We ran r²SCAN on the C_i–S_Mo defect pair in Mo (space group Im-3m, no. 229) (108-site supercell) and found that its C–S distance in the lowest-energy configuration found is 1.77 Å.